Calculated properties

SiSe2O6 (P21/c, no. 14) / optPBE-vdW / volume: 13 Å³/atom